Simulation summary

crystal  system  method  remark  result
single Sn adatom on free-standing monolayer h-BN with a six-atom ring vacancy  where it lands, in a periodic sheet of 66 atoms  r²SCAN+rVV10  -  highest filled level relative to the vacuum (on the atom's side) -5.09 eV; lowest empty level relative to the vacuum (on the atom's side) -3.60 eV
single Au atom on freestanding 1T-HfSe2 monolayer with two Se vacancies at nearest sites on opposite faces  where it lands, in a periodic sheet of 46 atoms  r²SCAN+rVV10  the spin state depends on the k-mesh  highest filled level relative to the vacuum (on the atom's side) -4.86 eV; lowest empty level relative to the vacuum (on the atom's side) -4.76 eV
one Al atom on free-standing pristine monolayer 1T-PtSe2  where it lands, in a periodic sheet of 48 atoms  r²SCAN+rVV10  the spin state depends on the k-mesh  highest filled level relative to the vacuum (on the atom's side) -4.64 eV; lowest empty level relative to the vacuum (on the atom's side) -4.46 eV
one Au atom on free-standing monolayer 1H-MoS2 with two S vacancies, one in each face and as close as they can be, at 2% biaxial tension  where it lands, in a periodic sheet of 79 atoms  HSE06+rVV10 on r²SCAN+rVV10 geometries  -  highest filled level relative to the vacuum (on the atom's side) -5.74 eV; lowest empty level relative to the vacuum (on the atom's side) -4.61 eV
single Cr atom on S-deficient freestanding monolayer 1T-HfS2, one S atom removed from the top surface  where it lands from above, in a periodic sheet of 47 atoms  HSE06+rVV10 on r²SCAN+rVV10 geometries  -  highest filled level relative to the vacuum (on the atom's side) -4.92 eV; lowest empty level relative to the vacuum (on the atom's side) -4.64 eV
single Pd atom on unsupported 1H-phase WSe2 monolayer with a W vacancy and three of the Se atoms bonded to it also missing, cut from the upper face  where it lands from above, in a periodic sheet of 77 atoms  r²SCAN+rVV10  -  highest filled level relative to the vacuum (on the atom's side) -5.18 eV; lowest empty level relative to the vacuum (on the atom's side) -4.71 eV
one Ti atom on free-standing monolayer 1H-MoS2 with a vacancy of one Mo and all its six S neighbours  where it lands, in a periodic sheet of 74 atoms  HSE06+rVV10 on r²SCAN+rVV10 geometries  -  highest filled level relative to the vacuum (on the atom's side) -6.07 eV; lowest empty level relative to the vacuum (on the atom's side) -5.57 eV
Mn single atom + 2 V_Se (adjacent, both top layer) in free-standing 1H-WSe2 monolayer  where it lands from above, in a periodic sheet of 79 atoms  HSE06+rVV10 on r²SCAN+rVV10 geometries  -  highest filled level relative to the vacuum (on the atom's side) -5.36 eV; lowest empty level relative to the vacuum (on the atom's side) -3.86 eV
one In atom on free-standing monolayer 1H-WSe2 with a vacancy of one W and three of its Se neighbours (cut from the upper face)  where it lands from above, in a periodic sheet of 77 atoms  HSE06+rVV10 on r²SCAN+rVV10 geometries  -  highest filled level relative to the vacuum (on the atom's side) -5.09 eV; lowest empty level relative to the vacuum (on the atom's side) -4.29 eV
single Sb atom on unsupported 1H-phase WSe2 monolayer with a W vacancy and three of the Se atoms bonded to it also missing, cut from the upper face  where it lands from above, in a periodic sheet of 77 atoms  HSE06+rVV10 on r²SCAN+rVV10 geometries  -  highest filled level relative to the vacuum (on the atom's side) -5.23 eV; lowest empty level relative to the vacuum (on the atom's side) -4.48 eV
one Sb atom on free-standing monolayer 1T-HfS2 with two S vacancies, one in each face and as close as they can be  where it lands, in a periodic sheet of 46 atoms  HSE06+rVV10 on r²SCAN+rVV10 geometries  the spin state depends on the k-mesh  highest filled level relative to the vacuum (on the atom's side) -5.23 eV; lowest empty level relative to the vacuum (on the atom's side) -4.90 eV
one Zr atom on free-standing monolayer h-BN with an isolated B vacancy, rim-substituted by 3 O atoms  where it lands, in a periodic sheet of 71 atoms  r²SCAN+rVV10  -  highest filled level relative to the vacuum (on the atom's side) -2.75 eV; lowest empty level relative to the vacuum (on the atom's side) -1.91 eV
one Ag atom on a free-standing GaSe monolayer missing one Se atom from its upper face  where it lands from above, in a periodic sheet of 63 atoms  HSE06+rVV10 on r²SCAN+rVV10 geometries  -  highest filled level relative to the vacuum (on the atom's side) -4.57 eV; lowest empty level relative to the vacuum (on the atom's side) -3.74 eV
one Ru atom on free-standing pristine monolayer h-BN, at 4% biaxial tension  where it lands, in a periodic sheet of 72 atoms  r²SCAN+rVV10  -  highest filled level relative to the vacuum (on the atom's side) -4.31 eV; lowest empty level relative to the vacuum (on the atom's side) -2.80 eV
free-standing pristine monolayer 1T-PtSe2  -  r²SCAN+rVV10  -  highest filled level relative to the vacuum -5.87 eV; lowest empty level relative to the vacuum -4.30 eV
one Cr atom on free-standing monolayer h-BN with a single B vacancy, at 4% biaxial tension  where it lands, in a periodic sheet of 71 atoms  HSE06+rVV10 on r²SCAN+rVV10 geometries  -  highest filled level relative to the vacuum (on the atom's side) -6.16 eV; lowest empty level relative to the vacuum (on the atom's side) -2.19 eV